Calculations on the decomposition of surface-bound HCOOH to surface-bound COOH and hydrogen adatom on Ru(10-15) with rev-vdW-DF2 (remark: not checked against measurements) yield a reaction energy at infinite separation of the adsorbed species of -0.53 eV.
With r2SCAN+rVV10//rev-vdW-DF2, we obtain for the reaction CH2NH2* → CH2* + NH2* on Mo(111) (remark: not checked against measurements) a reaction energy at infinite separation of the adsorbed species of -0.83 eV.